1. OH-covered wurtzite ZnO(0001) with 5.6 bridging OH groups per nm², reaction O-H* + SiH(NMe2)3 → O-SiH(NMe2)2* + HNMe2 (first ligand exchange), in-plane supercell area 1.08 nm²: RPBE//r2SCAN+rVV10 (remark: r2SCAN+rVV10 missed its lab check on barriers; a higher saddle may lie on the way; a more strongly bound state lies off this path; the polar slab has an unscreened field) forward barrier, highest climb from a minimum to a saddle point 0.22 eV
2. a single Ni adatom on Si(100)-(2×1), with one OH and one H on each dimer, and every OH on the same side of the row: HSE06+D3(BJ)//r2SCAN+rVV10 (remark: the same calculation in r2SCAN+rVV10 missed its lab check on metal adatoms; it lies within the top layers, so is no ordinary adatom) adatom adsorption energy E<sub>ads</sub> (gas-phase atom as zero, negative if bound) -3.190 eV
3. Si<sub>0.5</sub>Ge<sub>0.5</sub>(100)-2×1 with one F saturating the dangling bond of each dimer atom, etch step F2(g) → F (on a further Si) + F (on the site's neighbour Ge and a further Ge), with the surface's Ge-Ge parted (the first reaction of F2 near the Si-Ge back bond of (*Ge)2(*GeF)SiF), at a site with one Si that starts bonded to F at 1.59, Ge at 2.38, Ge at 2.39 and Ge at 2.46 Å, 1.22 nm² cell: r2SCAN+rVV10 (remark: one random arrangement of the alloy) ΔE<sub>ZPE</sub>, adsorbed reactant to TS -0.02 eV, transition-state ZPVE relative to that of the separated reactants 0.01 eV, ΔZPE_ads (before reaction) 0.03 eV, zero-point energy difference, product minus isolated reactants 0.04 eV
4. bare alpha-quartz SiO<sub>2</sub> (0001) with a siloxane (Si–O–Si) bridged termination, C atom (bonded to H, O and 2 C) of intact adsorbed AlMe2(OiPr), surface concentration Γ = 0.70 nm⁻²: r2SCAN ΔSCF on r2SCAN+rVV10 geometries (remark: not checked against measurements) ΔE<sub>B</sub>(C 1s) relative to C bound to H, O and 2 C in the free Me2Al(OiPr) molecule 0.35 eV, initial-state part of the C 1s shift (relative to C bonded to H, O and 2 C in gaseous AlMe2(OiPr)) 1.05 eV, C 1s final-state (relaxation) shift relative to C bonded to H, O and 2 C in gas-phase DMAI -0.70 eV
5. amorphous In-Ga-Zn oxide (In:Ga:Zn = 5:1:6), In atom (with a share of the trapped electrons; neighbours O at 2.11, 2.16, 2.22, 2.34 and 2.42 Å; nearest metal In at 2.90 Å; 2.87 Å from the defect) at interstitial H (charge -1; as a hydroxyl; nearest metals Zn at 2.3 Å, Zn at 2.4 Å, Zn at 2.5 Å, In at 2.9 Å and Zn at 2.9 Å): DFT-r2SCAN (remark: such values missed their lab check, which had only other elements; a learned potential made the glass; it may ionize in a larger cell; metals trap two of the electrons, and in HSE06 such forms are almost never as stable as charge +1; includes a lasting rearrangement of the glass) ¹¹⁵In C_Q 182 MHz, quadrupole asymmetry parameter η 0.75
6. AlN, complex formed by Y on the Al site and Sc on the Al site, minimum-energy configuration at every charge state: DD-r2SCAN (remark: its two charges lie on unlike sites or axes; not checked against measurements) (0/−1) acceptor level above the valence band 5.89 eV, pressure coefficient of the (0/-1) transition level relative to the valence band maximum 18 meV/GPa, pressure coefficient of E<sub>C</sub> − ε(0/-1) 26 meV/GPa
7. amorphous In-Ga-Zn-O (In:Ga:Zn = 2:1:1), In atom (bonded to 5 O; to 6 O without the defect; 2.66 Å from the defect) at an O vacancy holding two H (charge +2; as one H on metal and a hydroxyl; the missing O was bonded to 1 In, 2 Ga and 1 Zn; nearest metals Ga at 1.7 Å, Zn at 2.0 Å, In at 2.2 Å, Ga at 2.9 Å and In at 3.8 Å): DFT-r2SCAN (remark: such values missed their lab check, which had only other elements; a learned potential made the glass) ¹¹⁵In C_Q -204 MHz, quadrupole asymmetry parameter η 0.59
8. Ta-vacancy hopping along the (11-22) twin boundary in WC-type TaN: DFT-PBEsol (remark: not checked against measurements; the defect probably lies lower away from the boundary) energy change on moving the defect from bulk TaN to the boundary (negative if energetically favourable) -1.18 eV
9. grain boundary diffusion of Ru along the Σ5 (310)[001] symmetric tilt grain boundary in fcc Cu: DFT-PBEsol (remark: the same calculation in r2SCAN missed its lab check) Q ∥ [001] (incl. any defect formation) 1.36 eV
10. β-Si<sub>3</sub>N<sub>4</sub>(0001) slab with 6.0 NH<sub>2</sub> and 6.0 NH surface sites per nm², reaction B-N-H* + Ti(NMe2)4 → B-N-Ti(NMe2)3* + HNMe2 (next cycle's ligand exchange; following N-H* + BCl3 → N-BCl2* + HCl and then N-BCl2* + NH3 → N-BCl(NH2)* + HCl and then N-BCl(NH2)* + NH3 → N-B(NH2)2* + HCl; the grafted B is bonded to one NH of the surface), A<sub>cell</sub> = 1.50 nm²: rev-vdW-DF2//r2SCAN+rVV10 (remark: r2SCAN+rVV10 missed its lab check on barriers) energy barrier relative to the adsorbed reactants 0.62 eV, ΔE‡ relative to separated reactants -0.03 eV, reverse activation energy relative to the adsorbed products 0.79 eV, effective barrier with desorption included (largest climb from any state to a later one along the reaction path) 0.62 eV
11. thermal ALD of MoSi2 on Si-terminated hexagonal MoSi2(10-11) from Mo((CH3)3CN)2(N(CH3)2)2, then SiH3CH3, doses: 10 Pa for 2 s then 100 Pa for 10 s, with 5 s purges: a mean-field microkinetic model on RPBE//rev-vdW-DF2 (worse than guessing on published processes) (remark: this model missed its lab check; growth from the precursor alone may be false; the model has no sink for the precursor's carbon, so any that stays limits growth; saturation is unsure, as dense layers rebuild the surface; no growth of MoSi2; that may be false, as this functional puts deposition too far uphill) net Mo GPC at 100 °C 0.00 atoms/nm², net Si GPC at 100 °C 0.00 atoms/nm², net Mo GPC at 200 °C 0.00 atoms/nm², net Si GPC at 200 °C 0.00 atoms/nm², net Mo GPC at 300 °C 0.00 atoms/nm², net Si GPC at 300 °C 0.00 atoms/nm²
12. tetragonal TiSrO<sub>3</sub>, Ag on the Ti site, charge -2, spin 1/2, about Ci symmetry, nucleus: Ag with 6 O at 2.07 to 2.24 Å, part of the defect and with the most spin: DD-PBE0 on HSE06 geometries (remark: transition-metal guests' couplings missed their lab check; some of the distortion may be the host's own; the orbital term is left out, and may be large) isotropic hyperfine coupling constant of ¹⁰⁷Ag 79.2 MHz, b(¹⁰⁷Ag) (A∥ = a + 2b) -32.8 MHz
13. CH3CHCH3 adsorbed on Al/Cu-terminated η2-CuAl(001) (axes b < c < a): r2SCAN+rVV10//rev-vdW-DF2 (remark: the same calculation in rev-vdW-DF2 missed its lab check) reaction energy of formation from gaseous CH<sub>4</sub> and gaseous H<sub>2</sub> 1.44 eV
14. H-covered Ge(110) with one adatom bound to each topmost Ge, etch step (*Ge)(*GeH)2Ge(CH3) + HCl(g) → (*Ge)(*GeH)GeCl(CH3) + *GeH2 (HCl breaking the Ge-Ge chain bond), A<sub>cell</sub> = 1.36 nm²: transition-state theory on r2SCAN+rVV10 (remark: this method missed its lab check on barriers; a lower path may exist) log10(r/s⁻¹) for barrier crossing per vacant site from the gas at 1 Torr and 25 °C -24.1, log10(r/s⁻¹) for barrier crossing per vacant site from the gas at 1 Torr and 250 °C -12.2, log10(r/s⁻¹) for barrier crossing per vacant site from the gas at 1 Torr and 600 °C -5.7, log10 of the rate constant in s⁻¹ for reaction from the adsorbed state at 25 °C -17.4, log10 of the rate constant in s⁻¹ for reaction from the adsorbed state at 250 °C -4.7
15. organosilicate glass (SiCOH) with 25% of the bridging O atoms replaced by CH<sub>2</sub> (Si<sub>32</sub>C<sub>16</sub>O<sub>48</sub>H<sub>32</sub> supercell), reaction Si-C + HBr → Si-Br + H-C of one molecule with one Si-C bond, at one 1.87 Å Si–C linkage selected for a low-energy final state, target Si bonded to 2 O and 2 C, leaving C to 2 H and 2 Si, with Si–C–X angles of 103°, 114° and 116°: r2SCAN on r2SCAN+rVV10 geometries (remark: not checked against measurements; the glass is a bond-switching model) insertion energy of the intact molecule from the gas phase to a site beside the bond in the empty glass -0.12 eV
16. amorphous In-Zn oxide (In:Zn = 1:5), O atom (bonded to 4 Zn; 3.67 Å from the defect) at an O vacancy holding one H (charge +1; as H on metal; the missing O was bonded to 1 In and 3 Zn; nearest metals In at 2.0 Å, Zn at 2.1 Å, Zn at 2.3 Å, Zn at 3.1 Å and Zn at 3.2 Å): DFT-r2SCAN (remark: not checked against measurements; a learned potential made the glass; without the cell's charged background, about 0.2 eV higher per unit of positive charge; with the core hole its sign may differ) initial-state O 1s core-level binding energy shift relative to the O average in the defect-free film -0.29 eV, O 1s binding energy shift in the initial-state approximation, relative to the same atom without the defect 0.04 eV
17. fluorinated bixbyite In<sub>2</sub>O<sub>3</sub>(111) with a bridging fluorine density of 3.4 × 10¹⁴ cm⁻², F atom (in F5Mo; bonded to Mo; one of 3 alike) of reacted MoF6 (split into F5MoO (with O from the slab, on In) and F (on In)), surface concentration Γ = 0.56 nm⁻²: r2SCAN+rVV10 (remark: other products may be lower) bond distance R(F–Mo) 1.83 Å, height along the surface normal, measured from the adsorbate-free slab's topmost heavy atom 3.0 Å
18. ligand-transfer intermediate in the gas-phase reaction IrCl(CO)3 + AlI3 → IrI(CO)3 + AlClI2, off-path singlet with both the original and the newly formed bonds: ωB97X-D3(BJ) length of the Ir–Cl bond that is cleaved in the reaction 2.44 Å, Mayer bond order for the iridium–chlorine bond that undergoes cleavage in the reaction 0.45, length of the Al–I bond that is cleaved in the reaction 2.54 Å, Mayer bond order for the aluminum–iodine bond that undergoes cleavage in the reaction 0.93, distance between the Ir and I atoms that become bonded in the reaction 2.83 Å, Ir–I Mayer BO (bond made in the reaction) 0.29
19. an extra Hf atom in amorphous Ta50Si20N30, relaxed from the largest voids, mean over sites: DFT-r2SCAN (remark: a learned potential made the glass) net Bader charge on Hf at the saddle point of the lowest-barrier jump 1.41 e, Bader volume of Hf at the saddle point of the lowest-barrier hop 14.6 Å3, m_Hf at the transition state (TS) of the lowest-barrier hop 0 μB, nearest-neighbour distance of Hf at the saddle point of the lowest-barrier hop 2.25 Å
20. galena (PbS), C on the Pb site: r2SCAN+rVV10 (remark: this charge state isn't settled) nearest-neighbour C–S distance, charge state +2 1.71 Å, C dopant offset from the lattice site at q = +2 1.41 Å
21. AlSb (F-43m), Ba on Al's site, with the pure elements as reservoirs: rev-vdW-DF2 with HSE06 band edges (remark: not converged with the cell's size; not checked against measurements) defect formation enthalpy with the Fermi energy at midgap 0.77 eV, lowest-formation-energy charge state at midgap -1 e
22. the reaction Co(tmeda)Cl2(g) + 3 SiH3N(CH3)2(g) → CoSi2(s) + tmeda(g) + 3 HN(CH3)2(g) + SiCl2(g) + 3 H2(g), tmeda: tetramethylethylenediamine: optB88-vdW//rev-vdW-DF2 (remark: this method missed its lab check, putting depositions too far uphill) electronic energy change of the reaction, ΔE 0.07 eV, Gibbs reaction energy at 200 °C, all gases at 1 bar each -2.27 eV, Gibbs reaction energy at 300 °C, all gases at 1 bar each -2.74 eV, Gibbs reaction energy at 400 °C, all gases at 1 bar each -3.21 eV
23. bare Pd(111), Cl atom (bonded to Hf) of intact adsorbed HfCl4, coverage 0.95 per nm²: r2SCAN on r2SCAN+rVV10 geometries (remark: a charge-transfer final state, so the main line may lie higher) final-state Bader charge of Cl, including the core-hole charge 0.04 e, ΔN<sub>Bader</sub> of the adsorbate (core-hole state minus ground state, overestimates charge transfer) 0.69
24. an extra C atom in amorphous TiN, mean over cells, at the most stable site: DFT-r2SCAN (remark: a most stable site has a host atom moved to another place, and a lower one may have been missed; a learned potential made the glass) shortest C–host distance 2.05 Å, coordination number of C 5.5
25. N vacancy close to the GaN(0001)/HfO<sub>2</sub> interface, GaN side of interface 1, the Ga-face (0001) of GaN facing HfO<sub>2</sub>, 1.5 Å in, 4 Ga neighbours: DFT-HSE06 (remark: one site in one model; one charge is only metastable; not converged with the cell's size; this method missed its lab check) thermodynamic charge-state transition energy (-1/-3) measured from the valence band top of amorphous HfO<sub>2</sub> 4.85 eV, E<sub>c</sub> − E(-1/-3), amorphous HfO<sub>2</sub> 0.70 eV, thermodynamic charge-state transition energy (-2/-3) from the valence band top of GaN 3.75 eV, CTL (-2/-3) depth below the GaN CBM -0.54 eV, thermodynamic charge-state transition energy (-2/-3) measured from the valence band top of amorphous HfO<sub>2</sub> 4.82 eV, E<sub>c</sub> − E(-2/-3), amorphous HfO<sub>2</sub> 0.74 eV
26. 4H-SiC, complex formed by Sc on the Si site and O on the C site, 4H polytype, charge 0, spin 1/2, on the hexagonal site of C and the quasi-cubic site of Si, about C1 symmetry, nucleus: Si with 4 C at 1.83 to 1.90 Å, 3.06 Å from the atom with the most spin: PBEsol on HSE06 geometries (remark: the isotropic part lacks core polarization) Fermi-contact hyperfine coupling a for silicon-29 -22.7 MHz, anisotropic part b of the silicon-29 hyperfine interaction (where A∥ = a + 2b) -0.81 MHz
27. amorphous Si<sub>2</sub>N<sub>2</sub>O with NH<sub>2</sub>, OH and NH surface densities of 1.7, 3.4 and 3.4 nm⁻², respectively, etch step (*NH)2(*O)Si(OH) + HF(g) + H2O(g) → (*NH)2(*O)SiF + H2O(g) + H2O(g) (HF replacing OH, with H2O as the proton's relay), at the Si atom initially bonded to two O (1.62, 1.66 Å) and two N (1.70, 1.73 Å), 1.62 Å bond cleaved, 1.18 nm² surface cell: transition-state theory on RPBE//r2SCAN+rVV10 (remark: r2SCAN+rVV10 missed its lab check on barriers; a higher saddle may lie on the way; its edge-sharing tetrahedra may be unusually reactive; one patch of a glass that a learned potential made; one site of one small amorphous model; the saddle may be that of another motion; the surface is metastable, as it has a lower form) log10 of the rate constant in s⁻¹ for reaction from the adsorbed state at 25 °C -12.9, log10 of the rate constant in s⁻¹ for reaction from the adsorbed state at 250 °C -2.5, log10 of the rate constant in s⁻¹ for reaction from the adsorbed state at 600 °C 3.0
28. A-type La<sub>2</sub>O<sub>3</sub>, interstitial Pd atom: DFT-r2SCAN Bader charge of the Pd atom in charge state -2 -0.79 e
29. polar orthorhombic (Pca21) Hf0.5Zr0.5O2 with Mg on 6.25% of the cation sites and compensating vacancies on 3.12% of the O sites, (111) film at +2% biaxial strain, one quasi-random Hf15Zr15Mg2O62 cell, uniform polarization reversal with the polar and spacer layers swapping roles: DFT (LDA) (remark: not checked against measurements) polarization reversal barrier 34.4 meV per formula unit, energy difference between the reversed and initial states at fixed dopant positions 34.1 meV per formula unit, P<sub>s</sub> along c (ΔP/2) 40.4 μC/cm2
30. C (Fd-3m), In substitutional, charge +1, spin 1, about C3v symmetry, nucleus: In with 12 C at 1.88 to 2.59 Å, part of the defect, 1.93 Å from the atom with the most spin: DFT-HSE06 quadrupolar coupling constant C<sub>Q</sub> of ¹¹⁵In -761 MHz, η 0.00, integrated spin magnetization in the atom's Voronoi volume 0.148 electrons, s contribution to the site's PAW-sphere spin magnetisation -0.017 electrons, net p-electron spin within the atom's projector augmented-wave sphere 0.262 electrons, integrated d spin density inside the atomic PAW sphere 0.077 electrons
31. Al(C<sub>2</sub>H<sub>5</sub>)I<sub>2</sub> + HI → AlI<sub>3</sub> + C<sub>2</sub>H<sub>6</sub> protolysis transition state in the gas phase, singlet PES: ωB97X-D3(BJ) magnitude of ν<sub>imag</sub> 732 cm-1, Al–H bond length (additional bond between the reactants) 1.91 Å, Mayer bond order for the additional inter-reactant Al-H bond 0.14, net Hirshfeld charge on the first reactant moiety -0.11 e
32. Re5 cluster adsorbed on monolayer MoTe<sub>2</sub>, minimum-energy configuration found, non-reacted with the surface: r2SCAN+rVV10 (remark: this method missed its lab check; an atom lies within the surface; includes the cost of raising sunken adatoms to the surface; rests on an intact structure that is metastable against reacting with the surface; the program warned about an electronic state) per-atom dissociation energy of the supported cluster into isolated adatoms -0.45 eV, single-atom removal energy, referenced to an isolated adatom on the surface 0.66 eV